Computed values

- amorphous SiO<sub>2</sub> surface bearing 4.1 OH groups per nm², reaction C2H5O* → C2H4 + OH* at a full inhibitor layer of ethanol (bound by EtOH + OH* → C2H5O* + H2O; 3.4 per nm²), 1.45 nm² supercell: HSE06-D3(BJ)//r2SCAN+rVV10 (remark: r2SCAN+rVV10 missed its lab check on layers' densities and losses; one patch of a glass that a learned potential made; the slab has a lower form) barrier height 2.68 eV, energy of reaction to the adsorbed products 0.58 eV, ΔE<sub>r</sub> (gaseous product desorbed) 1.05 eV, product desorption energy 0.46 eV
- Si(100)-(2×1) with OH-Si-Si-H dimers, all oriented the same way along the row, reaction O-H* + SiMe3(NMe2) → O-SiMe3* + HNMe2 (first ligand exchange), 1.18 nm² surface cell: RPBE//r2SCAN+rVV10 (remark: r2SCAN+rVV10 missed its lab check on barriers) ΔE‡ (from the adsorbed state) 0.87 eV, transition state energy with respect to the isolated reactants 0.92 eV, backward barrier from the adsorbed products 1.34 eV, energetic span of the reaction path, desorption included (largest rise from any state to a later one) 0.92 eV
- amorphous Si3N4 with 4.3 NH2 and 4.3 NH per nm², reaction N-H* + SiH(NMe2)3 → N-Si(NMe2)3* + H2 (SiH(NMe2)3 = tris(dimethylamino)silane), 1.16 nm² cell: rev-vdW-DF2//r2SCAN+rVV10 (remark: r2SCAN+rVV10 missed its lab check on barriers; its edge-sharing tetrahedra may be unusually reactive; one patch of a glass that a learned potential made; the adsorbed and transition states count from slightly different forms of the surface; the slab has a lower form) barrier height measured from the adsorbed state 1.85 eV
- otherwise H-covered Si(001)-2×1, reaction SiH2Cl* → SiH* + HCl(g) (elimination from an adsorbed fragment; the group's Cl leaves with one of its own H atoms) at the two atoms of one dimer (Ge-SiH2Cl and Ge-H), 2.36 nm² cell: ωB97M-V//r2SCAN+rVV10 with a CCSD(T) cluster correction (remark: not checked against measurements) E<sub>act</sub>, measured from the start of the reaction coordinate 3.20 eV, backward barrier from the adsorbed products 0.48 eV, energetic span of the reaction path, desorption included (largest rise from any state to a later one) 3.20 eV
- fluorinated (10-10)-oriented wurtzite ZnO, fluorine areal density 11.9×10¹⁴ cm⁻², ligand transfer F* + SnCl4 → Cl* + SnFCl3, which hands Cl to a top Zn atom (originally bonded to 4 F and 1 O), 1.34 nm² surface cell: RPBE//r2SCAN+rVV10 (remark: r2SCAN+rVV10 missed its lab check on barriers; a higher saddle may lie on the way; much of the barrier may be the way back from a partly reacted state; the surface is metastable, as it has a lower form) barrier height measured from the adsorbed state 0.88 eV, TS energy relative to separated reactants 1.40 eV, backward barrier from the adsorbed product state 0.98 eV, effective barrier including desorption, defined as the largest rise from any state to a later state 1.40 eV
- Ge(111):H, reaction SiH2Cl2(g) + H* → SiHCl2* + H2(g) (exchange with a surface group; the two bonds swap partners) at a surface Ge atom, 1.25 nm² surface cell: ωB97M-V//r2SCAN+rVV10 with a CCSD(T) cluster correction (remark: not checked against measurements) ΔE‡ (from the adsorbed state) 2.58 eV, transition state energy with respect to the isolated reactants 2.31 eV, backward barrier from the adsorbed products 2.77 eV, energetic span of the reaction path, desorption included (largest rise from any state to a later one) 2.58 eV
- H-terminated 4H-SiC(000-1) with bilayer steps, reaction NH3(g) + H* → NH2* + H2(g) (exchange with a surface group; the two bonds swap partners) at a surface Si atom at a step's edge, 2.62 nm² surface cell: ωB97M-V//r2SCAN+rVV10 (remark: not checked against measurements) ΔE‡ (from the adsorbed state) 2.77 eV, transition state energy with respect to the isolated reactants 2.53 eV, backward barrier from the adsorbed products 2.97 eV, energetic span of the reaction path, desorption included (largest rise from any state to a later one) 2.77 eV